Calculated properties

* FeAl6 in Cmcm, (101) surface, no spin: r2SCAN meta-GGA vacuum work function 4.2 eV
* Hf2 Mg1 N3 in Pnma, No. 62, (101) facet: r2SCAN meta-GGA vacuum work function 2.2 eV
* B4 Ca1 Fe4 in P42/n, No. 86, (100) facet: r2SCAN meta-GGA vacuum work function 2.9 eV
* Ni2 Sc2 Sn1 in Cmmm, No. 65, (130) facet, non-spin-polarized: r2SCAN meta-GGA vacuum work function 4.1 eV
* B1 Fe6 Ga2 in P-62m, No. 189, (10-10) facet: r2SCAN meta-GGA vacuum work function 4.6 eV
* NiAs-type TiAs in P63/mmc, (10-10) surface: r2SCAN+rVV10 vacuum work function 4.8 eV
* Ge3 Hf5 in P63/mcm, No. 193, (0001) facet: GGA-PBEsol vacuum work function 3.6 eV
* Pt4Si in P4/nmm, (112) surface: r2SCAN meta-GGA vacuum work function 5.4 eV
* Mo1 Ni1 Si1 in Pnma, No. 62, (112) facet, non-spin-polarized: r2SCAN meta-GGA vacuum work function 4.8 eV
* Mo1 Ru2 in Cmcm, No. 63, (001) facet: r2SCAN meta-GGA vacuum work function 4.6 eV
* Hf3 Se1 in Cmcm, No. 63, (131) facet: r2SCAN meta-GGA vacuum work function 3.8 eV
* Ge2 Mg1 Rh1 in Cmcm, No. 63, (112) facet: r2SCAN meta-GGA vacuum work function 4.2 eV